DFT results

According to HSE06, Ti4SnSiN2 in P-6m2 has an electronic density of states near the Fermi level (within about 0.4 eV) of 0.437 states/eV per atom.